Compound & Case & Theory & Remark & Result \\
\hline
scission of Ti(C6H6)2* into Ti(C6H6)* and C6H6* on Si-terminated TiSi2 (111) in the C54 structure, precovered with 8.8 Cl atoms per nm² & slab area 1.82 × 10⁻¹⁴ cm² per cell & optB88-vdW//rev-vdW-DF2 & the same calculation in rev-vdW-DF2 missed its lab check on clean surfaces' barriers; the layer has a lower arrangement that the search missed; the barrier may be far too high, as the path may not begin at the reactant's lowest pose; the surface itself rearranges; the layer rearranges into a higher form than its reference, and a lower one may exist; may include a further rebuilding of the surface; any barrier to entering the layer is left out; DFT didn't follow the whole path & ETS − E(gas-phase reactant) -1.49 eV \\
the reaction Si3H8* → SiH3SiH2SiH2* + H* on Si-terminated tetragonal WSi2(112) precovered with 14.5 Si per nm² & 1.24 nm² cell & rev-vdW-DF2 & this method missed its lab check on clean surfaces' barriers; the barrier may be far too high, as the path may not begin at the reactant's lowest pose; the search may have missed a lower arrangement of the layer & ETS − E(gas-phase reactant) -0.17 eV; ETS(covered) − ETS(clean), both relative to the gas phase 0.11 eV \\
bond-breaking step HCOOH* → COOH* + hydrogen adatom on ruthenium (10-15) with a preadsorbed C2H5 density of 5.9 nm⁻² & slab area 1.35 × 10⁻¹⁴ cm² per cell & optB88-vdW//rev-vdW-DF2 & the same calculation in rev-vdW-DF2 missed its lab check on clean surfaces' barriers; the layer has a lower arrangement that the search missed; the search may have missed a lower arrangement of the layer; any barrier to entering the layer is left out & ETS − E(gas-phase reactant) 0.31 eV \\
reaction TiCl4* → TiCl3* + Cl* on Al-terminated γ-TiAl(110) precovered with 3.7 CH3CH(CH2)CH3 per nm² & slab area 1.37 × 10⁻¹⁴ cm² per cell & r2SCAN+rVV10//rev-vdW-DF2 & the same calculation in rev-vdW-DF2 missed its lab check on clean surfaces' barriers; the barrier may be too high, as the path starts above the reactants' lowest state; the surface itself rearranges; the layer rearranges into a higher form than its reference, and a lower one may exist; may include a further rebuilding of the surface; any barrier to entering the layer is left out; the slab's lower magnetic state isn't used & ETS − E(gas-phase reactant) -0.34 eV \\
SiH3SiHSiH3–H bond-breaking step Si3H8* → SiH3SiHSiH3* + H* on Si-terminated CoSi2(111) with 3.6 CO nm⁻² preadsorbed & slab area 1.12 × 10⁻¹⁴ cm² per cell & rev-vdW-DF2 & this method missed its lab check on clean surfaces' barriers; any barrier to entering the layer is left out & ETS − E(gas-phase reactant) 0.01 eV \\
bond-breaking step MoOCl4* → MoCl4* + O* on aluminum-precovered molybdenum (321), 5.4 Al nm⁻² & slab area 1.11 × 10⁻¹⁴ cm² per cell & RPBE//rev-vdW-DF2 & - & ETS − E(gas-phase reactant) -2.72 eV \\
reaction Ru(Me-amd)2(CO)2* → Ru(CH3NC(CH3)NCH2)(Me-amd)(CO)2* + H* on Al-terminated RuAl(100) precovered with 22.3 Ru per nm² & 1.61 nm² cell, Me-amd: N,N'-dimethylacetamidinate & optB88-vdW//rev-vdW-DF2 & the same calculation in rev-vdW-DF2 missed its lab check on clean surfaces' barriers; the search may have missed a lower arrangement of the layer & ETS − E(gas-phase reactant) -6.00 eV \\
reaction Ir(MeCp)(chd)* → Ir(cyclo[CH2CHCHCHCHCH])(MeCp)* + H* on Ir(211) precovered with 7.7 CO per nm² & 1.82 nm² cell, chd: 1,3-cyclohexadiene & RPBE//rev-vdW-DF2 & any barrier to entering the layer is left out & ETS − E(gas-phase reactant) 3.60 eV \\
breakdown of RhCl(PF3)2* into RhCl(PF3)* and PF3* on an Rh(211) surface carrying a preadsorbed O layer of 7.9 atoms per nm² & slab area 1.78 × 10⁻¹⁴ cm² per cell & RPBE//rev-vdW-DF2 & the barrier may be far too high, as the path may not begin at the reactant's lowest pose; the layer rearranges into a higher form than its reference, and a lower one may exist & ETS − E(gas-phase reactant) 0.27 eV \\
the reaction HCl* → Cl* + H* on Si-terminated PtSi(011) (axes b < a < c) precovered with 7.6 Pt per nm² & 1.58 nm² cell & RPBE//rev-vdW-DF2 & the layer has a lower arrangement that the search missed; the saddle has no imaginary mode on a rigid slab & ETS − E(gas-phase reactant) 0.19 eV \\
reaction RhF6* → RhF5* + F* on Si-terminated MnP-type RhSi(011) (axes b < a < c) precovered with 10.1 F per nm² & slab area 1.58 × 10⁻¹⁴ cm² per cell & r2SCAN+rVV10//rev-vdW-DF2 & the same calculation in rev-vdW-DF2 missed its lab check on clean surfaces' barriers; the layer has a lower arrangement that the search missed; the saddle has no imaginary mode on a rigid slab; a structure isn't fully relaxed; the surface itself rearranges; the layer rearranges into a higher form than its reference, and a lower one may exist; may include a further rebuilding of the surface; any barrier to entering the layer is left out & ETS − E(gas-phase reactant) -6.44 eV \\
SiH3–Cl bond-breaking step SiH3Cl* → SiH3* + Cl* on Si-terminated NbSi2(10-12) with 7.8 CH3 nm⁻² preadsorbed & slab area 1.53 × 10⁻¹⁴ cm² per cell & RPBE//rev-vdW-DF2 & the barrier may be too high, as the path starts above the reactants' lowest state; the surface itself rearranges; the layer rearranges into a higher form than its reference, and a lower one may exist; may include a further rebuilding of the surface; the barrier may be too low, as DFT didn't follow the whole path & ETS − E(gas-phase reactant) 1.67 eV; ETS(covered) − ETS(clean), both relative to the gas phase 1.65 eV \\